Simulation summary

Ni3Cu (space group Imm2), (100) surface, 6.1 Å film
functional: PBEsol
net magnetization: 0.46 μB per atom

Br4Sb4SeTe3 (space group P3m1)
functional: SCAN+rVV10
calculated band gap: 0.85 eV

Ag3AuY4 (space group P4/mmm), neutral Au interstitial (Au_{i}), 32-atom simulation cell, with respect to the elemental phases
functional: PBEsol
remark: doubtful
ΔE_f: 0.91 eV

Au2Ti(1 0 1) surface (space group I4/mmm), film 9.5 angstroms in thickness
functional: HSE06
calculated band gap: 0.00 eV

Ca2Pb (space group Pnma), (100) surface, 11.0 Å film
functional: PBEsol
surface energy σ: 0.67 J m-2

Cd2PbSTe2(11-20) surface (space group P3m1), film 9.3 angstroms in thickness
functional: PBEsol
calculated smallest direct gap: 1.743 eV

GeIn2Te6 (space group C2/c)
functional: PBEsol
remark: without LO-TO splitting
maximum zone-center phonon frequency (no LO-TO splitting): 232 1/cm

ordered Ba2Si0.5Ge0.5(11-20) surface (space group R-3m), film 5.5 angstroms in thickness
functional: r2SCAN
ionization energy: 2.25 eV

Ca3N6W2, (101)-oriented film, around 8 Å in thickness, indices relative to the ordered structure's axes, outermost N exchanged for As
functional: HSE06
ionization energy: 5.34 eV

MgCdZn2Se4 (space group Cm)
functional: HSE06
calculated widest band gap in the vicinity of the Fermi level: 2.268 eV
calculated ε(lowest unoccupied) − ε(highest occupied): 2.268 eV

ScGeTaO6 (space group P42nm), (100) surface, 9.3 Å film
functional: HSE06
nearest-neighbor distance averaged over all atoms: 1.869 angstrom
extent of the slab's atomic coordinates along the surface normal: 9.102 angstrom
minimum interatomic distance: 1.740 angstrom

Cu4GeHf3Si (space group P-6)
functional: r2SCAN
average DOS within approximately ±0.4 eV of the Fermi level: 0.311 states/eV per atom
mixing energy relative to Hf3Cu4Si2 and Hf3Cu4Ge2 in the P-62m structure: -1.237 meV/atom